crystal  space group  case  measured  theory  highest Γ-point phonon frequency of the simulation cell [cm^-1]  maximum site-projected spin moment [Bohr magnetons]  strain energy [meV/atom]  applied uniaxial stress (σ > 0 for tension) [GPa]
nickel monoxide  No. 166  -1% [1-100] uniaxial strain  unstrained NiO (rhombohedral, R-3m): ordered moment = 2 μB (for Ni, neutron diffraction)  HSE  558.1  1.699  0.777  -2.682